Computed values

formula	space group	theory	remark	highest phonon wavenumber at q = 0 (without LO–TO splitting) [1/cm]
Au3PS4	I-42m	PET-OMat-S (machine-learned potential)	without LO-TO splitting	394